| Compound | Symmetry | Method | Excess enthalpy over a mechanical mixture of Pbcn SnO2 and Pbcn HfO2 [meV/atom] |
|---|---|---|---|
| HfO4Sn | Pnc2 | r²SCAN | 13.97 |